{"formula": "oxygen vacancy near the SiO2/Si(001) interface", "case": "d = 0.6 Å from interface 2 into a-SiO2, local coordination 2 × Si", "xc": "HSE06 hybrid DFT", "remark": "one site in one model; shallow levels aren't counted", "most stable charge state over the full Si bandgap [e]": 0.00}
{"formula": "bare Cu(111)", "case": "surface Cu atom (bonded to 9 Cu, and to O of the adsorbate; 0.1 Å above the adsorbate-free surface's top heavy atom) beside intact adsorbed SiMe3(OMe), coverage 1.14 per nm²", "xc": "RPBE ΔSCF on r2SCAN+rVV10 geometries", "remark": "its lab check passed, but had no case like this", "Fermi-referenced Cu 2p3/2 XPS binding energy calibrated to a single measured peak [eV]": 932.41, "copper 2p3/2 core-electron binding energy shift (ΔCEBE) from the same level in the substrate [eV]": -0.40}
{"formula": "α-Al2O3", "case": "vacancy on the O sublattice adjacent to a H interstitial (V(O)–H(i)), global-minimum configuration found for each charge state", "xc": "HSE06 hybrid DFT", "remark": "not checked against measurements", "CTL (-1/-3) referenced to the valence band edge, cell volume changed hydrostatically by -1.5% [eV]": 7.938, "CTL (-1/-3) referenced to the valence band edge, cell volume changed hydrostatically by +1.5% [eV]": 7.663, "thermodynamic transition level ε(-1/-3) relative to the valence band maximum under +2% biaxial strain in the (001) plane [eV]": 7.385, "ε(-1/-3) − E_VBM for the lowest-energy orientation under [100] uniaxial stress at -1% strain [eV]": 7.791, "ε(-1/-3) − E_VBM for the lowest-energy orientation under [100] uniaxial stress at +1% strain [eV]": 7.688}
{"formula": "non-crystalline In-Ga oxide of metal composition In:Ga = 1:2", "case": "Ga atom (bonded to 5 O; to 6 O without the defect; 3.05 Å from the defect) at interstitial H (charge -1; as a hydroxyl; nearest metals In at 2.6 Å, In at 2.7 Å, Ga at 2.9 Å, Ga at 3.0 Å and Ga at 3.2 Å)", "xc": "r2SCAN meta-GGA", "remark": "not checked against measurements; a learned potential made the glass; metals trap two of the electrons, and in HSE06 such forms are almost never as stable as charge +1; includes a lasting rearrangement of the glass; without the cell's charged background, about 0.2 eV higher per unit of positive charge; with the core hole its sign may differ", "initial-state Ga 1s binding energy relative to the average for gallium in the defect-free film [eV]": -0.05, "initial-state gallium 1s core-electron binding energy minus that of the same atom without the defect [eV]": 0.05}